According to r²SCAN+rVV10, a surface Zr atom (bonded to 7 O, and to O of the adsorbate; 1.2 Å below the adsorbate-free surface's top heavy atom) beside intact adsorbed tricarbonyl(1,3-cyclohexadiene)ruthenium on hydroxylated m-ZrO2(-111) at a bridging OH coverage of 4.5 nm⁻² (adsorption density 0.75 nm⁻²) has a smallest bond length d(Zr–O) of 2.09 Å, a Zr-O bond length (max) of 2.43 Å and a zirconium–oxygen bond distance to the adsorbate of 2.69 Å.